Simulation summary

* antiperovskite La3SnN: HSE06 magnetic moment per atom 0.0 Bohr magnetons per atom
* rutile CrO2: r2SCAN+U magnetic moment per atom 0.7 Bohr magnetons per atom [expt.: saturation moment per atom 0.677 μB]